Calculated properties

orthorhombic magnesium zinc oxide MgZn3O4 (Amm2), neutral Mg vacancy, 32-atom cell | DFT (PBE) | mean outward relaxation of the nearest neighbours around the defect: 0.261 angstrom | largest displacement of a host atom: 0.355 angstrom
VPO5 (C2/m), neutral V vacancy, 28-atom cell | DFT (PBEsol) (remark: doubtful: the result may have an error that comes from the set-up or the analysis) | mean outward relaxation of the nearest neighbours around the defect: -1.020 angstrom
tetragonal lanthanum copper germanide LaCu2Ge2 (I4/mmm), neutral La vacancy, 25-atom cell | DFT (PBEsol) | mean outward relaxation of the nearest neighbours around the defect: -0.009 angstrom | largest displacement of a host atom: 0.030 angstrom
tetragonal hafnium zirconium carbide Hf7ZrC8 (P4/mmm), neutral C vacancy (site 2 of 4), 32-atom cell | DFT (PBE) | mean outward relaxation of the nearest neighbours around the defect: 0.071 angstrom | largest displacement of a host atom: 0.073 angstrom
rhombohedral scandium gallium aluminum oxide ScGaAl2O6 (R3), neutral Al vacancy (site 1 of 2), 40-atom cell | r2SCAN meta-GGA | mean outward relaxation of the nearest neighbours around the defect: 0.180 angstrom | largest displacement of a host atom: 0.263 angstrom
cubic Si4GeC3 (P-43m), neutral Ge vacancy, 32-atom cell | DFT (PBE) | mean outward relaxation of the nearest neighbours around the defect: -0.112 angstrom | largest displacement of a host atom: 0.112 angstrom
monoclinic Sn2Si3Ge5 (C2), neutral Si vacancy (site 2 of 2), 30-atom cell | DFT (PBEsol) | mean outward relaxation of the nearest neighbours around the defect: -0.408 angstrom | largest displacement of a host atom: 0.514 angstrom
monoclinic indium gallium aluminum phosphide InGaAlP3 (Cm), neutral P vacancy (next to 1 Al, 1 Ga and 2 In), under +1.6% of biaxial strain in the (100) plane (on the ordered crystal's own axes), 36-atom cell | DFT (PBEsol) | mean outward relaxation of the nearest neighbours around the defect: -0.191 angstrom | largest displacement of a host atom: 0.418 angstrom
monoclinic In2Al2P3As (Pm), neutral Al vacancy (next to 1 As and 3 P), 32-atom cell | DFT (PBEsol) | mean outward relaxation of the nearest neighbours around the defect: -0.565 angstrom | largest displacement of a host atom: 2.163 angstrom
trigonal indium gallium nitride InGa3N4 (P3m1), neutral Ga vacancy (site 3 of 3), 32-atom cell | r2SCAN meta-GGA | mean outward relaxation of the nearest neighbours around the defect: 0.225 angstrom | largest displacement of a host atom: 0.225 angstrom
Mg3Zn2O5 (C2/m), neutral O vacancy (next to 2 Mg and 4 Zn), 30-atom cell | DFT (PBE) | mean outward relaxation of the nearest neighbours around the defect: -0.068 angstrom | largest displacement of a host atom: 0.150 angstrom
orthorhombic cadmium zinc telluride Cd3ZnTe4 (Amm2), neutral antisite Cd on the Zn sublattice, 32-atom cell | r2SCAN meta-GGA | mean outward relaxation of the nearest neighbours around the defect: 0.147 angstrom | largest displacement of a host atom: 0.162 angstrom
MnS (R-3m), neutral Mn vacancy, 28-atom cell | DFT (PBEsol) | mean outward relaxation of the nearest neighbours around the defect: 0.110 angstrom | largest displacement of a host atom: 0.139 angstrom
Ga2AlP2As (P3m1), neutral As-on-Ga antisite (next to 3 As and 1 P), 24-atom cell | DFT (PBE) | mean outward relaxation of the nearest neighbours around the defect: 0.141 angstrom | largest displacement of a host atom: 0.271 angstrom
Sc2InGaO6 (R3), neutral In-on-Sc antisite (site 1 of 2), 40-atom cell | DFT (PBEsol) | mean outward relaxation of the nearest neighbours around the defect: 0.051 angstrom | largest displacement of a host atom: 0.069 angstrom
In2SeS (P-6m2), neutral In vacancy (next to 1 In and 3 S), 32-atom cell | PBE+D3(BJ) | mean outward relaxation of the nearest neighbours around the defect: 0.134 angstrom | largest displacement of a host atom: 1.223 angstrom